Simulation summary

crystal  space group  functional  result
monoclinic NaCa2MnCl8  P2/m  r²SCAN+U+rVV10  hole effective mass along [001] 9.2 m_0; hole effective mass along the a axis 23 m_0
triclinic C3H12N12O2  P-1  r²SCAN+rVV10  mean Bader basin volume V_Bader of C 6.2 Å^3; mean Bader basin volume V_Bader of H 3.8 Å^3; mean Bader basin volume V_Bader of O 14.8 Å^3; mean Bader basin volume V_Bader of N 12.8 Å^3
orthorhombic Ba2Ag2ZnO2Se2  Cmce  DFT-r2SCAN  dE_g/dP 31.7 meV/GPa; calculated volumetric deformation potential of the energy gap -1.75 eV; calculated dE_g^dir/d ln V -1.75 eV; inverse volume compressibility 55.4 GPa
PbCr3(BO3)4  R32  r²SCAN+U  absolute value of the spin moment μ_S at the Cr site (SOC included) 2.36 μ_B; total spin magnetization with SOC 8.00 μB per formula unit